First-principles data

Q: What does DFT (PBEsol) give for the asymmetric 50.1° grain boundary (2 -3 0)/(-2 8 -7) (Σ39) in fcc Rh (remark: not checked against measurements)?
A: The grain-boundary energy γ_GB is 1.74 J m⁻².

Q: What does r2SCAN+rVV10 give for tricarbonyl(cycloheptatriene)molybdenum adsorbed on NH2/NH3-terminated AlN(0001), with NH2 on 3/4 and NH3 on 1/4 of the topmost Al atoms (surface cell area 1.00 nm²) (remark: the polar slab has an unscreened field)?
A: The shortest H–H distance between the molecule and the surface is 2.16 Å and the Bader net charge of the adsorbate is -0.03 e.

Q: What does HSE06-D3(BJ)//r2SCAN+rVV10 give for the etch step (*Ge)(*GeH)2GeF + HCl(g) → (*Ge)(*GeH)GeClF + *GeH2 (HCl breaking the Ge-Ge chain bond) on Ge(110) with a monolayer of H (one on each outermost Ge atom) (cell area 1.36 nm²) (remark: its k-points omit Γ, so the gap may be too wide)?
A: The calculated E_g of the thin slab before reaction, surface states included is 2.48 eV, the slab HOMO energy vs. vacuum before the reaction step is -5.36 eV, the vacuum-aligned LUMO level of the starting slab is -2.88 eV, the calculated energy gap E_g of the thin slab with its surface states at the transition state is 1.89 eV and the calculated bandgap of the thin slab with surface states in the adsorbed-product configuration is 2.32 eV.

Q: What does ωB97M-V//ωB97X-D3(BJ) give for the gas-phase dissociative ionization e⁻ + LuMe → Lu + CH3⁺ + 2 e⁻ (remark: not checked against measurements; an atom's spin-orbit lowering may be too small)?
A: The thermodynamic energy threshold E_thr at 0 K is 12.93 eV.

Task: estimate the r2SCAN meta-GGA result for a Ge3≡Ge• dangling bond near the HfO2/Ge(001) interface (0.7 Å into the Ge from interface 2, the lower (001) face of Ge against HfO2, total charge +1, reaction: Ge-H + H on an anion → bare Ge + H2) (remark: one path at one site in one model; the H2 is bound to the site; a doubtful saddle; no saddle lies above both ends; not checked against measurements).
Answer: forward activation energy 2.24 eV

Q: What does ωB97M-V/SMD//B3LYP-D4 give for the aqueous cleavage of the Si-N bond of Si(OH)F2-NHSiH3 (a cluster model of silicon nitride) by HF (3 further explicit waters, etchant at 1 mol/L, associative path) (remark: this method missed its lab check; no saddle was found, so a constrained structure stands in for it)?
A: The ΔE_el of the Si–N bond-breaking transition state TS3 vs. separated reactants is -56.9 kJ/mol.

Task: estimate the ωB97M-V//r2SCAN+rVV10 result for the reaction O-[C3H9Si]* + HfCl4 → O-HfCl3* + [C3H9Si]Cl at a full inhibitor layer of (dimethylamino)trimethylsilane (bound by SiMe3(NMe2) + H* → SiC3H9* + C2H7N; 0.7 per nm²) on methyl-terminated amorphous SiO2 with residual OH (2.8 Si-CH3 and 1.4 OH per nm²), a model of SiOCH (surface cell area 1.45 nm²) (remark: not checked against measurements; one patch of a glass that a learned potential made; the slab may have a lower form).
Answer: transition-state energy relative to the separated reactants 0.76 eV, activation energy from the adsorbed state 1.26 eV, adsorbed-product state energy with respect to the isolated reactants -0.60 eV and ΔE, separated reactants → separated products 0.00 eV

Q: What does r2SCAN+rVV10 give for the reaction Zn* + 2 F* + SiBr4(g) → Zn vacancy + ZnFBr(g) + SiFBr3(g) at a top Zn atom (originally bonded to 4 F and 1 O) on fluorinated hexagonal wurtzite (P6_3mc) ZnO(10-10) with 11.9 F/nm² (1.34 nm² supercell) (remark: this method missed its lab check on which materials etch; the surface is metastable, as it has a lower form)?
A: The overall reaction energy per removed atom is 1.38 eV.

Task: estimate the LAK + Boltzmann transport with a constant mean free path result for KNb4O6 in P4/mmm (r2SCAN structure) (remark: not checked against measurements).
Answer: transverse orbital magnetoresistance ratio averaged over three axes for field times mean free path of 100 T nm 0.55 %, transverse orbital magnetoresistance ratio averaged over three axes for field times mean free path of 1000 T nm 20 %, relative resistivity change from orbital motion in a longitudinal magnetic field, averaged over three axes at Bℓ = 100 T nm 0.12 % and relative resistivity change from orbital motion in a longitudinal magnetic field, averaged over three axes at Bℓ = 1000 T nm 4.1 %

Q: What does DFT-LDA give for a (110)-stacked superlattice of perovskite-structured SrTiO3 and BaTiO3 (3 and 1 cation planes in turn, stress-free, space group Pm, pseudocubic axes a ≤ b, single domain at 0 K and fixed strain) (remark: the same calculation in r2SCAN+rVV10 missed its lab check; functionals disagree on how polar it is; seems to include a switch that may be irreversible; the cell is polar, so this may be a frozen ferroelectric's response; omits the quantum motion that keeps real SrTiO3 non-polar)?
A: The mean out-of-plane relative permittivity over a field sweep of ±1 MV cm⁻¹ is 277, the out-of-plane polarisation induced by a field of 1 MV/cm is 24.46 μC/cm2 and the energy storage density (ESD) for a cross-plane field of 1 MV/cm is 4.70 J/cm³.

Q: What does transition-state theory on optB88-vdW//r2SCAN+rVV10 give for the reaction [C4H10O3Si]H* + MoO2Cl2 → [C4H10O3Si]MoO2Cl* + HCl at a full inhibitor layer of butyltrihydroxysilane (bound by Si(nBu)(OH)3 + OH* → SiC4H11O3* + H2O; 3.6 per nm²) on a-Al2O3 with an OH site density of 7.2 sites/nm² (at a gas pressure of 10 Pa, in a 1.11 nm² simulation cell) (remark: not checked against measurements; an unconfirmed saddle; one patch of a glass that a learned potential made; the slab has a lower form; with estimated vibrations)?
A: The log10 of the site-normalised net rate (s⁻¹) at 250 °C, parallel reactions not considered is -1.0, the log10 of the site-normalised net rate (s⁻¹) at 400 °C, parallel reactions not considered is -0.8 and the log10 of the site-normalised net rate (s⁻¹) at 550 °C, parallel reactions not considered is -0.7.

Q: What does binary-encounter-Bethe (BEB) theory on Hartree-Fock orbitals with an ωB97M-V threshold give for gaseous Mo(CO)2(PMe3) (name: dicarbonyl(trimethylphosphine)molybdenum) (remark: not checked against measurements; Hartree-Fock's electronic state may differ from DFT's)?
A: The total ionisation cross section σ_ion for 50 eV electrons is 23.7 Å², the total ionisation cross section σ_ion for 70 eV electrons is 24.9 Å², the total ionisation cross section σ_ion for 100 eV electrons is 24.2 Å², the total ionisation cross section σ_ion for 200 eV electrons is 19.3 Å², the total ionisation cross section σ_ion for 500 eV electrons is 11.4 Å² and the total ionisation cross section σ_ion for 1000 eV electrons is 6.90 Å².

Q: What does DFT (PBEsol) give for diffusion of the Si self-interstitial along the (112)[1-10] symmetric tilt grain boundary in C11b WSi2 (remark: not checked against measurements)?
A: The migration energy along [1-10] is 1.67 eV, the migration energy along [11-1] is 1.20 eV, the lowest-direction migration energy relative to bulk is 0.77 eV and the migration barrier in the easiest direction minus the bulk's, plus the segregation energy is -4.21 eV.

Task: estimate the r2SCAN+rVV10 result for the reaction Hf-O + H2O → Hf-OH + H-O of one molecule with one Hf-O bond in HfSiO4 in the amorphous state (for a single site chosen for its low-energy transition state, bond length 2.01 Å, the Hf under attack bound to 6 O and the departing O to 1 Si and 1 Hf at 103° to that bond) (remark: a learned potential made the glass; the attacked bond doesn't fully break).
Answer: calculated Γ-point band gap of the cell at the transition state 4.70 eV and calculated supercell band gap at Γ in the product state 4.70 eV

Task: estimate the TASK on r2SCAN+rVV10 geometries result for (001)-oriented polar orthorhombic ZrO2 (space group Pca2_1) between short-circuited (110)-oriented tungsten electrodes (t = 8 cation planes, W (bcc) strained to film, abrupt, single-domain, P relative to Fm-3m fluorite) (remark: the same calculation in HSE06 missed its lab check).
Answer: electron SBH at the interface on the tail side of the polarization vector 1.97 eV, electron barrier height for polarization directed toward the interface 2.12 eV, φ_Bp at the interface where P points from the electrode into the film 3.16 eV and Schottky barrier for holes Φ_Bp (P toward the contact) 3.00 eV

Q: What does r2SCAN+rVV10 give for the reaction [C2H5O]* + MoCl5 → Cl* + [C2H5O]MoCl4 at a full inhibitor layer of ethanol (bound by EtOH + OH* → C2H5O* + H2O; 5.6 per nm²), less one molecule per cell, on Cu2O(100) model of the Cu native oxide, with 5.6 bridging OH sites per nm² (surface cell area 1.43 nm²) (remark: not checked against measurements; in the adsorbed product the ligand only bridges to the surface; other bonds change too)?
A: The adsorbed-product state energy with respect to the isolated reactants is -1.80 eV.

Task: estimate the RPBE result for 4-atom indium cluster on the (0001) surface of cobalt (lowest-energy flat-lying configuration).
Answer: d_min(In-In) in the cluster 3.18 Å, closest contact with a surface Co atom 2.65 Å, cluster charge by Bader (QTAIM) partitioning 0.88 e, net Hirshfeld spin moment of the cluster 0.4 Bohr magnetons and E_adh, frozen free-cluster reference (positive = bound) 5.70 eV

Q: What does CCSD(T)//ωB97X-D3(BJ) give for the electron-induced heterolytic cleavage FeOF → FeF⁺ + O⁻ in the gas phase (remark: not checked against measurements; some of this molecule's thresholds have a large triples correction; a ground state's spin is unsure)?
A: The thermodynamic energy threshold E_thr at 0 K is 11.47 eV.

Q: What does PBEsol on HSE06 geometries give for a C_{O} center in m-HfO2 (charge -1, spin 1/2, on the O site with 4 Hf at a mean 2.20 Å, about C1 symmetry, nucleus: O with 4 Hf at 2.13 to 2.27 Å, 2.66 Å from the atom with the most spin) (remark: this charge is never the stable one)?
A: The isotropic ¹⁷O HFCC is -5.77 MHz, the ¹⁷O axial hyperfine parameter b with A∥ = a + 2b is -4.77 MHz, the ¹⁷O C_Q is -0.73 MHz and the net spin within the atom's Voronoi cell is 0.029 electrons.

Task: estimate the RPBE//rev-vdW-DF2 result for TaNF3* → TaNF2* + F* on the N-terminated ε-TaN(10-11) surface.
Answer: activation barrier relative to the adsorbed reactant 0.21 eV

Task: estimate the a collision-limit estimate on CCSD(T)//PBE0-D3(BJ) result for the gas-phase reaction Fe(CO)4(NCMe) → Fe(CO)3(NCMe) + CO (NCMe: acetonitrile) (remark: not checked against measurements; a ground state's spin is unsure; a large T1 diagnostic).
Answer: log10 of the upper limit to the high-pressure-limit rate constant (s⁻¹) at 200 °C 5.0, log10 of the upper limit to the high-pressure-limit rate constant (s⁻¹) at 300 °C 7.6 and log10 of the upper limit to the high-pressure-limit rate constant (s⁻¹) at 400 °C 9.4

Task: estimate the harmonic transition-state theory on optB88-vdW//rev-vdW-DF2 result for the reaction Ru(tmm)* → Ru(CH2C(CH)CH2)* + H* on Ru(0001) (tmm: trimethylenemethane) (remark: the same calculation in rev-vdW-DF2 missed its lab check on barriers).
Answer: decadic logarithm of the forward rate coefficient in s⁻¹ at 200 °C 9.2, decadic logarithm of the forward rate coefficient in s⁻¹ at 300 °C 9.9, decadic logarithm of the forward rate coefficient in s⁻¹ at 400 °C 10.4 and log10 of the backward rate constant in site⁻¹ s⁻¹ at 300 °C and unit coverages 6.0

Q: What does r2SCAN+rVV10 give for wurtzite AlN alloyed with B and Y at 12.5% and 12.5% of the cation sites, respectively (0 GPa, Al36B6Y6N48 quasirandom supercell, single configuration)?
A: The Bader charge of Al (average) is 2.49 e, the Bader charge of Y (average) is 1.98 e, the Bader charge of B (average) is 2.24 e and the Bader charge of N (average) is -2.40 e.

Task: estimate the ωB97M-V/SMD//B3LYP-D4 result for the aqueous cleavage of the Si-Si bond of Si(OH)3-SiH3 (a cluster model of silicon) by HO2⁻ (keeping its O-O bond) (3 further explicit waters, etchant at 1 mol/L, associative path) (remark: this method missed its lab check).
Answer: electronic energy of the exit-channel complex relative to the separated-reactant asymptote -155.6 kJ/mol